Calculated properties

Within HSE06-D3(BJ)//r2SCAN+rVV10, the reaction H* + H* → H2(g) (recombinative desorption) at two neighbouring top atoms (Ga-H and Ga-H) on H-covered GaN(0001), with one In atom in the nearest like top site that isn't bonded to the site (θ(H) = 3/4, in-plane cell area 1.05 nm²) (remark: r2SCAN+rVV10 missed its lab check on barriers) is found to have a barrier height of 2.67 eV.
The reaction C3H9Si* + H2 → C3H10Si + H* at a full inhibitor layer of (dimethylamino)trimethylsilane (bound by SiMe3(NMe2) + H* → SiC3H9* + C2H7N; 2.0 per nm²) on β-Si3N4(0001) with 6.0 × 10¹⁴ cm⁻² OH and 6.0 × 10¹⁴ cm⁻² NH (1.50 nm² surface unit cell) was studied in optB88-vdW//r2SCAN+rVV10 (remark: r2SCAN+rVV10 missed its lab check on layers' densities and losses; the slab has a lower form), where its energy barrier with respect to the adsorbed state equals 2.64 eV, its transition-state energy referenced to the reactants at infinite separation equals 2.59 eV, its reaction energy to the adsorbed products, relative to the separated reactants equals 1.02 eV, its reaction energy from the separated reactants to the separated products equals 1.60 eV and its desorption energy of the gaseous by-product equals 0.58 eV.
The reaction C3H9Si* + NH3 → C3H11NSi + H* at a full inhibitor layer of (dimethylamino)trimethylsilane (bound by SiMe3(NMe2) + H* → SiC3H9* + C2H7N; 0.7 per nm²) on methyl-terminated amorphous SiO2 with residual OH (2.8 Si-CH3 and 1.4 OH per nm²), a model of SiOCH (1.45 nm² surface unit cell) was studied in rev-vdW-DF2//r2SCAN+rVV10 (remark: r2SCAN+rVV10 missed its lab check on layers' densities and losses; one patch of a glass that a learned potential made; the slab may have a lower form), where its energy barrier with respect to the adsorbed state equals 1.33 eV, its transition-state energy referenced to the reactants at infinite separation equals 0.97 eV, its reaction energy to the adsorbed products, relative to the separated reactants equals 0.13 eV, its reaction energy from the separated reactants to the separated products equals 0.96 eV and its desorption energy of the gaseous by-product equals 0.83 eV.
The reaction HfCp2Me2 → Hf(C5H5)Me2* + C5H5* (HfCp2Me2 = bis(cyclopentadienyl)dimethylhafnium) on bare Pt(111) (1.07 nm² cell) was studied in r2SCAN+rVV10 (remark: this method missed its lab check on barriers; a higher saddle may lie on the way; a lower, reacted state exists; its electronic state is in doubt), where its energy barrier with respect to the adsorbed state equals 0.08 eV.
Within r2SCAN+rVV10, the etch step (*Si)(*SiH)SiF2 + HF(g) → (*Si)SiF3 + *SiH2 (HF breaking the Si-Si chain bond; once the site has reacted with 1 HF) on H-terminated Si(110) (one H per surface Si atom) (1.25 nm² supercell) (remark: this method missed its lab check on barriers) is found to have a reaction barrier measured from the adsorbed initial state of 1.17 eV, a ΔE‡ measured from the separated reactants of 0.90 eV and a reverse barrier of 1.67 eV.
Within optB88-vdW//r2SCAN+rVV10, the reaction MoO2Cl2 → MoO2Cl2* (between the inhibitors) at a full inhibitor layer of trimethoxy(propyl)silane (bound by Si(nPr)(OMe)3 → SiC5H13O2* + CH2O* + ½ H2; 2.0 per nm²) on Mo (110), bare (1.54 nm² surface unit cell) (remark: not checked against measurements; the adsorbed precursor is ionized, so this holds only at about one per cell; the top may be a constrained point on the way into the layer) is found to have an energy barrier with respect to the adsorbed state of 0.08 eV.
The reaction SiH4(g) → SiH3* + H* (dissociative adsorption) at the two atoms of one dimer (bare As and bare As) on pristine GaAs(001) c(4×4)β (dimer at the centre of its block, simulation cell of 1.28 nm²) was studied in r2SCAN+rVV10 (remark: this method missed its lab check on barriers), where its activation energy with respect to the adsorbed reactant equals 1.63 eV, its apparent barrier referenced to separated reactants equals 1.38 eV and its ΔE‡_overall, largest rise from any state to a subsequent one equals 1.63 eV.
Within HSE06-D3(BJ)//r2SCAN+rVV10, the reaction pyrrole → NC4H4* + H* (by N-H scission) on non-crystalline Al2O3 with 7.2 surface OH groups per square nanometer (1.11 nm² surface unit cell) (remark: r2SCAN+rVV10 missed its lab check on barriers; includes a surface proton's move; one patch of a glass that a learned potential made; the slab has a lower form) is found to have an energy barrier with respect to the adsorbed state of 1.40 eV.
Within HSE06-D3(BJ)//r2SCAN+rVV10, the reaction O-H* + PCl3 → O-PCl2* + HCl on non-crystalline HfO2 with 6.7 surface OH groups per square nanometer (1.19 nm² surface unit cell) (remark: r2SCAN+rVV10 missed its lab check on barriers; one patch of a glass that a learned potential made; other bonds change too) is found to have an energy barrier with respect to the adsorbed state of 0.68 eV and a transition-state energy referenced to the reactants at infinite separation of -0.29 eV.
Within rev-vdW-DF2//r2SCAN+rVV10, the reaction EtSH → SEt* + H* (by S-H scission; EtSH = ethanethiol) on bare Ru(0001) (1.01 nm² cell) (remark: r2SCAN+rVV10 missed its lab check on barriers) is found to have an energy barrier with respect to the adsorbed state of 0.19 eV and a transition-state energy referenced to the reactants at infinite separation of -1.50 eV.
The etch step *SnF + HF(g) → *SnF-F + H (on 1 O) (HF splitting its H-F bond) on fluorinated rutile SnO2(110), with 4.7 terminal F and 4.7 bridging F per nm² (1.29 nm² cell) was studied in rev-vdW-DF2//r2SCAN+rVV10 (remark: not checked against measurements; sensitive to the slab's thickness), where its reaction barrier measured from the adsorbed initial state equals 1.55 eV, its ΔE‡ measured from the separated reactants equals 1.20 eV and its reverse barrier equals 0.05 eV.
Within PBE0-D3(BJ) on r2SCAN+rVV10 geometries, the reaction Si-O + H2O → Si-OH + H-O of one molecule with one Si-O bond in non-crystalline Na2Si2O5 (one typical site, d(Si–O) = 1.58 Å, ∠Si–O–X = 92°, 108° and 132° to this bond, attacked Si coordination 4 O, leaving O coordination 1 Si + 3 Na) (remark: barely checked against measurements; a learned potential made the glass; other bonds change too; probably about 0.2 eV too low, to judge by coupled cluster on molecules; the search is unsure in glasses with a metal; includes the molecule's move from another atom, where it may react more easily; the attacked bond doesn't fully break) is found to have a reaction barrier measured from the molecule's most stable state beside the bond of 0.84 eV.
The reaction CH3* + H* → CH4(g) (recombinative desorption) at two bonded surface atoms (Ga-CH3 and N-H) on otherwise bare GaN(10-10) surface under +3.0% biaxial strain (surface cell area 1.40 nm²) was studied in rev-vdW-DF2//r2SCAN+rVV10 (remark: r2SCAN+rVV10 missed its lab check on barriers), where its barrier height equals 2.28 eV and its activation energy of the reverse reaction starting from the adsorbed products equals 1.02 eV.
Within RPBE//r2SCAN+rVV10, the reaction SiH2Cl2(g) → SiHCl2* + H* (dissociative adsorption) at the two atoms of one dimer (bare Ge and bare Ge) on clean Si(001)-(2×1) surface (surface cell area 2.36 nm²) (remark: r2SCAN+rVV10 missed its lab check on barriers) is found to have an activation energy with respect to the adsorbed reactant of 0.66 eV, an apparent barrier referenced to separated reactants of 0.74 eV, a reverse barrier of 1.64 eV and a ΔE‡_overall, largest rise from any state to a subsequent one of 0.74 eV.
The reaction H(g) + Cl* → HCl(g) (abstraction by a radical) at a surface Si atom on Cl-covered Si(001)-(2×1) whose reaction site has one C atom directly underneath (surface cell area 2.36 nm²) was studied in HSE06-D3(BJ)//r2SCAN+rVV10 with a ωB97M-V cluster correction (remark: r2SCAN+rVV10 missed its lab check on barriers), where its activation energy with respect to the adsorbed reactant equals 0.56 eV, its apparent barrier referenced to separated reactants equals 0.57 eV, its activation energy of the reverse reaction starting from the adsorbed products equals 1.03 eV and its Ea,overall incl. desorption (largest energy increase from any state to a later one) equals 0.57 eV.
The reaction OH* + EtSH → SEt* + H2O (surface group's replacement) on hydroxylated anatase TiO2(001) surface with a terminal OH density of 4.7 nm⁻² (surface cell area 1.28 nm²) was studied in RPBE//r2SCAN+rVV10 (remark: not checked against measurements; the barrier may be largely the molecule's release from another site), where its activation energy with respect to the adsorbed reactant equals 1.03 eV, its apparent barrier referenced to separated reactants equals 1.26 eV, its activation energy of the reverse reaction starting from the adsorbed products equals 0.23 eV and its Ea,overall incl. desorption (largest energy increase from any state to a later one) equals 1.26 eV.
Within r2SCAN+rVV10, the reaction SiH4(g) → SiH3* + H* (dissociative adsorption; SiH3 goes to the As atom and H to the Al atom) at two bonded surface atoms (bare Al and bare As) on pristine AlAs(110) (1.36 nm² surface cell) (remark: this method missed its lab check on barriers) is found to have a ΔE‡ relative to the adsorbed reactants of 0.76 eV, an E(TS) − E(separated reactants) of 0.31 eV, a reverse barrier of 1.06 eV and an effective activation barrier E_eff (maximum height of any state above any preceding state) of 0.76 eV.
Within RPBE//r2SCAN+rVV10, the reaction C2H2(g) → C2H2* (addition to dangling bonds; one C atom bonds to each site) at the two atoms of one dimer (bare Ge and bare Ge) on clean Ge(001)-2×1 (2.56 nm² cell) (remark: r2SCAN+rVV10 missed its lab check on barriers) is found to have an activation energy with respect to the adsorbed reactant of 0.21 eV, an apparent barrier referenced to separated reactants of 0.21 eV and a reverse barrier of 1.44 eV.
The reaction MoCl5 → MoCl4* + Cl* at a full inhibitor layer of 3-hexyne (bound by hexyne → C6H9* + ½ H2; 3.4 per nm²) on Co (0001), bare (1.47 nm² surface unit cell) was studied in rev-vdW-DF2//r2SCAN+rVV10 (remark: not checked against measurements; from a constrained structure, not a true saddle; the adsorbed precursor is ionized, so this holds only at about one per cell), where its energy barrier with respect to the adsorbed state equals 0.47 eV.
Within rev-vdW-DF2//r2SCAN+rVV10, the reaction HfCp2Me2 → Hf(C5H5)2Me* + Me* (HfCp2Me2 = bis(cyclopentadienyl)dimethylhafnium) on bare Cu(111) (0.88 nm² cell) (remark: r2SCAN+rVV10 missed its lab check on barriers; a lower path may exist) is found to have an energy barrier with respect to the adsorbed state of 0.87 eV and a transition-state energy referenced to the reactants at infinite separation of 0.18 eV.
Within r2SCAN+rVV10, the reaction O-[C3H9Si]* + Ru(EtCp)2 → O-Ru(EtCp)* + [C3H9Si]EtCp (Ru(EtCp)2 = bis(ethylcyclopentadienyl)ruthenium) at a full inhibitor layer of (dimethylamino)trimethylsilane (bound by SiMe3(NMe2) + H* → SiC3H9* + C2H7N; 3.9 per nm²), less one molecule per cell, on non-crystalline Ta2O5 with 4.7 surface OH groups per square nanometer (1.27 nm² surface unit cell) (remark: not checked against measurements; a higher saddle may lie on the way; crowded by its periodic images; from a constrained structure, not a true saddle; one patch of a glass that a learned potential made; the slab has a lower form) is found to have an energy barrier with respect to the adsorbed state of 3.07 eV.
The reaction O-H* + HfCpCl3 → O-Hf(C5H5)Cl2* + HCl (HfCpCl3 = trichloro(cyclopentadienyl)hafnium) on amorphous MoO3 surface bearing 4.1 OH groups per square nanometer, a model of the native oxide on Mo metal (1.46 nm² surface unit cell) was studied in HSE06-D3(BJ)//r2SCAN+rVV10 (remark: r2SCAN+rVV10 missed its lab check on barriers; one patch of a glass that a learned potential made), where its energy barrier with respect to the adsorbed state equals 0.48 eV and its transition-state energy referenced to the reactants at infinite separation equals -0.40 eV.
Within RPBE//r2SCAN+rVV10, the reaction SiMe3(NMe2) → SiMe3* + NMe2* (dissociative adsorption) on unpassivated InAs(110) surface (surface cell area 1.57 nm²) (remark: r2SCAN+rVV10 missed its lab check on barriers) is found to have an activation energy with respect to the adsorbed reactant of 1.60 eV, an apparent barrier referenced to separated reactants of 1.91 eV, a reverse barrier of 0.91 eV and a ΔE‡_overall, largest rise from any state to a subsequent one of 1.91 eV.
The ligand transfer F* + Al(CH3)3 → CH3* + AlF(CH3)2, which hands CH3 to a top Zn atom (originally bonded to 5 F) on ZnF2(110) (1.65 nm² cell) was studied in HSE06-D3(BJ)//r2SCAN+rVV10 (remark: r2SCAN+rVV10 missed its lab check on barriers; a lower path may exist; no saddle was found; the barrier may be largely the molecule's release from another site), where its reaction barrier with respect to the adsorbed reactant equals 1.70 eV.